{"formula": "(110)-oriented tetragonal Zr3Au surface", "sg": "P4/mmm", "case": "9.0 Å film", "xc": "HISS+SOC", "remark": "doubtful: it includes the strain energy of another functional's geometry", "surface formation energy [J/m2]": 1.71}
{"formula": "(110)-oriented tetragonal CaMg5Y4 surface", "sg": "P4/mmm", "case": "10.7 Å film", "xc": "HSE06", "remark": "doubtful: it includes the strain energy of another functional's geometry", "surface formation energy [J/m2]": 0.93}